LDA run on Sb₂Se₃ (Pnma, No. 62), +1.5% axial strain along [010] at fixed cross-section finished: harmonic average of the effective mass of holes over crystal directions = 0.376 m_e
SevenNet-l3i5 (machine-learned potential) run on AlBN2 (R3m), -2% biaxial strain in the (0001) plane finished: V/N = 8.1 Å³ per atom